monoclinic S1 Se1 W1 [C2/m, monoclinic], 2D form, 1-layer-thick film by optB86b-vdW → E_vac − E_VBM 5.50 eV
Ge3 H1, 2D form by DFT (PBEsol) → E_vac − E_VBM 4.47 eV